Computed values

Nb13Rh3 in Amm2, #38, Pd at the Rh position (next to 11 Nb and 3 Rh), sublattice concentration 1/6 by HSE06 hybrid DFT → substitutional energy 0.6 eV
In2Ga2P3As in Amm2, #38, Al at the In position, sublattice concentration 1/8 by PET-OMat-S (machine-learned potential) → substitutional energy -0.8 eV